formula, case, method, remark, result
amorphous Ga2O3, "Ga atom (bonded to 4 O; 3.16 Å from the defect) at an O vacancy (charge 0; the missing O was bonded to 3 Ga; nearest metals Ga at 1.3 Å, Ga at 1.7 Å, Ga at 3.0 Å, Ga at 3.2 Å and Ga at 3.3 Å)", LAK on r2SCAN geometries, such values missed their lab check; a learned potential made the glass; includes a lasting rearrangement of the glass, quadrupole interaction constant C_Q of the ⁷¹Ga nucleus 19.1 MHz
amorphous In-Ga-Zn oxide (In:Ga:Zn = 2:2:1), "Ga atom (bonded to 4 O at 1.81 to 1.88 Å), defect-free, quenched sample 1", r2SCAN with semicore states, "such values missed their lab check; a learned potential made the glass; the sign means little, as η is near 1", quadrupole interaction constant C_Q of the ⁷¹Ga nucleus 9.3 MHz
amorphous In-Ga oxide (In:Ga = 1:5), "Ga atom (bonded to 4 O; 3.86 Å from the defect) at an O vacancy holding one H (charge -1; as H on metal; the missing O was bonded to 3 Ga; nearest metals Ga at 1.8 Å, Ga at 1.9 Å, Ga at 2.2 Å, Ga at 3.3 Å and Ga at 3.9 Å)", LAK on r2SCAN geometries, "such values missed their lab check; a learned potential made the glass; metals trap two of the electrons, and in HSE06 such forms are almost never as stable as charge +1", quadrupole interaction constant C_Q of the ⁷¹Ga nucleus -14.8 MHz
amorphous indium gallium zinc oxide with an atomic ratio of In:Ga:Zn = 1:2:1, "Ga atom (bonded to 5 O; to 4 O without the defect; 2.33 Å from the defect) at interstitial H (charge -1; as a hydroxyl; nearest metals Ga at 2.3 Å, In at 2.4 Å, Ga at 2.6 Å, Zn at 2.6 Å and In at 2.6 Å)", LAK on r2SCAN geometries, "such values missed their lab check; a learned potential made the glass; metals trap two of the electrons, and in HSE06 such forms are almost never as stable as charge +1; includes a lasting rearrangement of the glass", quadrupole interaction constant C_Q of the ⁷¹Ga nucleus 15.7 MHz
amorphous indium gallium zinc oxide with an atomic ratio of In:Ga:Zn = 4:1:1, "Ga atom (bonded to 5 O at 1.85 to 2.07 Å) (the lower in coupling of 2 such), defect-free, quenched sample 2", r²SCAN, such values missed their lab check; a learned potential made the glass, quadrupole interaction constant C_Q of the ⁷¹Ga nucleus -12.1 MHz; electric field gradient asymmetry parameter 0.16
amorphous InGaZnO4 generated with a cooling rate of 3 K/ps, "Ga atom (bonded to 5 O at 1.88 to 2.18 Å), defect-free, quenched sample 1", LAK on r2SCAN geometries, "such values missed their lab check; a learned potential made the glass; the sign means little, as η is near 1", quadrupole interaction constant C_Q of the ⁷¹Ga nucleus -16.7 MHz
amorphous indium gallium zinc oxide with an atomic ratio of In:Ga:Zn = 3:1:2, "Ga atom (bonded to 4 O at 1.84 to 1.91 Å), defect-free, quenched sample 2", r2SCAN with semicore states, such values missed their lab check; a learned potential made the glass, quadrupole interaction constant C_Q of the ⁷¹Ga nucleus 31.0 MHz
amorphous In-Ga-Zn oxide (In:Ga:Zn = 2:1:2), "Ga atom (bonded to 5 O; 3.55 Å from the defect) at an O vacancy holding one H (charge +1; as H on metal; the missing O was bonded to 1 In, 1 Ga and 1 Zn; nearest metals Ga at 1.8 Å, Zn at 1.9 Å, In at 2.2 Å, In at 3.5 Å and Ga at 3.5 Å)", r²SCAN, such values missed their lab check; a learned potential made the glass, quadrupole interaction constant C_Q of the ⁷¹Ga nucleus 15.9 MHz; electric field gradient asymmetry parameter 0.34
a-InGaO (In:Ga = 3:1), "Ga atom (bonded to 4 O; 3.79 Å from the defect) at an O vacancy holding one H (charge +1; as H on metal; the missing O was bonded to 3 In and 1 Ga; nearest metals In at 2.1 Å, In at 2.4 Å, In at 2.5 Å, Ga at 3.2 Å and Ga at 3.4 Å)", HSE06 on r2SCAN geometries, such values missed their lab check; a learned potential made the glass; includes a lasting rearrangement of the glass, quadrupole interaction constant C_Q of the ⁷¹Ga nucleus -10.0 MHz
amorphous indium gallium zinc oxide with an atomic ratio of In:Ga:Zn = 1:3:2, "Ga atom (neighbours O at 1.86, 1.87, 1.91, 1.92 and 2.10 Å; nearest metal Ga at 2.80 Å; 2.49 Å from the defect) at interstitial H (charge +1; as a hydroxyl; nearest metals Ga at 2.5 Å, In at 2.6 Å, Zn at 2.7 Å, Ga at 2.9 Å and Ga at 3.3 Å)", r²SCAN, such values missed their lab check; a learned potential made the glass, quadrupole interaction constant C_Q of the ⁷¹Ga nucleus 5.6 MHz; electric field gradient asymmetry parameter 0.60
a-InGaO (In:Ga = 1:2), "Ga atom (bonded to 6 O at 1.90 to 2.33 Å), defect-free, quenched sample 2", LAK on r2SCAN geometries, such values missed their lab check; a learned potential made the glass, quadrupole interaction constant C_Q of the ⁷¹Ga nucleus 31.1 MHz
a-GaZnO (Ga:Zn = 5:1), "Ga atom (bonded to 5 O; 2.54 Å from the defect) at interstitial H (charge +1; as a hydroxyl; nearest metals Ga at 2.5 Å, Ga at 2.5 Å, Zn at 2.6 Å, Zn at 2.9 Å and Ga at 3.1 Å)", r²SCAN, such values missed their lab check; a learned potential made the glass, quadrupole interaction constant C_Q of the ⁷¹Ga nucleus 9.7 MHz; electric field gradient asymmetry parameter 0.46
amorphous indium gallium zinc oxide with an atomic ratio of In:Ga:Zn = 1:1:4, "Ga atom (bonded to 4 O at 1.80 to 1.87 Å), defect-free, quenched sample 3", r²SCAN, such values missed their lab check; a learned potential made the glass, quadrupole interaction constant C_Q of the ⁷¹Ga nucleus -17.3 MHz; electric field gradient asymmetry parameter 0.65
amorphous indium gallium zinc oxide with an atomic ratio of In:Ga:Zn = 3:2:1, "Ga atom (bonded to 4 O and 1 H; to 5 O without the defect; 1.70 Å from the defect) at an O vacancy holding one H (charge -1; as H on metal; the missing O was bonded to 2 In and 2 Ga; nearest metals Ga at 2.0 Å, In at 2.1 Å, In at 2.2 Å, Ga at 2.2 Å and In at 3.5 Å)", r²SCAN, "such values missed their lab check; a learned potential made the glass; metals trap two of the electrons, and in HSE06 such forms are almost never as stable as charge +1", quadrupole interaction constant C_Q of the ⁷¹Ga nucleus -9.9 MHz; electric field gradient asymmetry parameter 0.60
a-InGaO (In:Ga = 2:1), "Ga atom (bonded to 4 O; 3.95 Å from the defect) at an O vacancy (charge 0; the missing O was bonded to 3 In and 1 Ga; nearest metals In at 1.7 Å, In at 2.0 Å, Ga at 2.2 Å, In at 2.7 Å and Ga at 3.3 Å)", HSE06 on r2SCAN geometries, such values missed their lab check; a learned potential made the glass; includes a lasting rearrangement of the glass, quadrupole interaction constant C_Q of the ⁷¹Ga nucleus -14.6 MHz
amorphous Ga-Zn oxide (Ga:Zn = 1:2), "Ga atom (bonded to 4 O; 3.19 Å from the defect) at an O vacancy holding one H (charge +1; as H on metal; the missing O was bonded to 2 Ga and 1 Zn; nearest metals Ga at 1.8 Å, Zn at 1.9 Å, Zn at 2.5 Å, Ga at 3.2 Å and Zn at 3.6 Å)", HSE06 on r2SCAN geometries, such values missed their lab check; a learned potential made the glass; includes a lasting rearrangement of the glass, quadrupole interaction constant C_Q of the ⁷¹Ga nucleus -26.5 MHz
amorphous indium gallium zinc oxide with an atomic ratio of In:Ga:Zn = 2:1:1, "Ga atom (bonded to 4 O; 3.69 Å from the defect) at interstitial H (charge -1; as H on metal; nearest metals Ga at 1.7 Å, Ga at 1.7 Å, Ga at 2.8 Å, Ga at 3.1 Å and Zn at 3.3 Å)", HSE06 on r2SCAN geometries, such values missed their lab check; a learned potential made the glass; usually not the lowest form at this charge, quadrupole interaction constant C_Q of the ⁷¹Ga nucleus -17.6 MHz
amorphous In-Ga oxide (In:Ga = 1:1), "Ga atom (bonded to 5 O; 3.86 Å from the defect) at an O vacancy (charge +2; the missing O was bonded to 4 In; nearest metals In at 2.1 Å, In at 2.2 Å, In at 2.5 Å, In at 2.7 Å and Ga at 3.7 Å)", LAK on r2SCAN geometries, such values missed their lab check; a learned potential made the glass, quadrupole interaction constant C_Q of the ⁷¹Ga nucleus -13.1 MHz
amorphous indium gallium zinc oxide with an atomic ratio of In:Ga:Zn = 1:4:1, "Ga atom (bonded to 4 O; 3.89 Å from the defect) at interstitial H (charge -1; as H on metal; nearest metals Ga at 1.6 Å, Ga at 1.7 Å, Ga at 2.9 Å, Ga at 3.1 Å and Ga at 3.2 Å)", LAK on r2SCAN geometries, such values missed their lab check; a learned potential made the glass; usually not the lowest form at this charge, quadrupole interaction constant C_Q of the ⁷¹Ga nucleus -17.4 MHz
amorphous Ga-Zn oxide (Ga:Zn = 2:1), "Ga atom (bonded to 4 O at 1.81 to 1.89 Å), defect-free, quenched sample 2", HSE06 on r2SCAN geometries, such values missed their lab check; a learned potential made the glass, quadrupole interaction constant C_Q of the ⁷¹Ga nucleus 16.1 MHz
amorphous indium gallium zinc oxide with an atomic ratio of In:Ga:Zn = 4:2:3, "Ga atom (bonded to 4 O; 2.30 Å from the defect) at an O vacancy (charge +2; the missing O was bonded to 1 In, 1 Ga and 1 Zn; nearest metals Zn at 2.2 Å, In at 2.2 Å, Ga at 2.3 Å, Zn at 3.3 Å and In at 3.4 Å)", HSE06 on r2SCAN geometries, such values missed their lab check; a learned potential made the glass, quadrupole interaction constant C_Q of the ⁷¹Ga nucleus 25.4 MHz